Computed values

unsupported 8-cation-layer HfO₂ (011) slab cleaved from the monoclinic P21/c phase, adsorbate density 4 H₂O/37 Å² on each face by one-shot HSE06 on r²SCAN+rVV10 orbitals and geometries (remark: not checked against measurements) → relative energy (references: bulk monoclinic P21/c and free H₂O, 0 K) -112.9 meV per cation
unsupported 6-cation-layer ZrO₂ (100) slab cleaved from the monoclinic P21/c phase, adsorbate density 4 H₂O/28 Å² on each face by HSE06 on r²SCAN+rVV10 geometries (remark: not checked against measurements) → relative energy (references: bulk monoclinic P21/c and free H₂O, 0 K) -175.2 meV per cation
freestanding (100)-oriented tetragonal Hf₀.₅Zr₀.₅O₂ (P42/nmc) thin film with a thickness of 8 cation layers, indexed using lattice parameters 3.6, 3.6 and 5.2 Å, alternating planes of hafnium and zirconium, uptake of 2 H₂O per 37 Å² cell on each face by r²SCAN+rVV10 (remark: not checked against measurements) → relative energy (references: bulk monoclinic P21/c and free H₂O, 0 K) 172.6 meV per cation, E(parent bulk) − E(monoclinic P21/c bulk) 94.5 meV per cation